Simulation summary

formula & method & remark & energy of adsorption from the free atom (negative for stable adsorption) [eV] \\
\hline
a single Ir adatom on Cu(110) under 3% of biaxial compression & DFT (PBEsol) & the same calculation in r2SCAN+rVV10 missed its lab check on metal adatoms; the adatom is metastable, as it's lower once it enters or rearranges the surface; the adatom is partly embedded, or the surface buckles under it & -6.567 \\
Bi_1 on Ir(111) & RPBE & the same calculation in r2SCAN+rVV10 missed its lab check on metal adatoms & -3.646 \\
single Ru adatom on W(110) with Pb in a quarter of its top layer & RPBE & the same calculation in r2SCAN+rVV10 missed its lab check on metal adatoms; the adatom is metastable, as it's lower once it enters or rearranges the surface; the added element's arrangement is assumed & -5.245 \\
isolated Cu atom on Co(0001) precovered with 1/4 monolayer of I & RPBE & the same calculation in r2SCAN+rVV10 missed its lab check on metal adatoms; the added element's arrangement is assumed & -2.474 \\
single Rh adatom on F-terminated Si(111) (one F per surface Si atom) & r2SCAN+rVV10 & this method missed its lab check on metal adatoms; it lies within the top layers, so is no ordinary adatom; may depend on the cell and k-mesh; an idealized termination & -4.854 \\
single ruthenium adatom on ruthenium (0001) with iridium on a quarter of the top-layer lattice sites & RPBE & the same calculation in r2SCAN+rVV10 missed its lab check on metal adatoms; functionals disagree on its spin; the added element's arrangement is assumed & -4.644 \\
single Cu adatom on a single pseudomorphic layer of W on Mo(110) & RPBE & the same calculation in r2SCAN+rVV10 missed its lab check on metal adatoms; the added element's arrangement is assumed & -3.120 \\
single Cu adatom on a single pseudomorphic layer of Ir on Rh(111) & DFT (PBEsol) & the same calculation in r2SCAN+rVV10 missed its lab check on metal adatoms; the added element's arrangement is assumed & -3.542 \\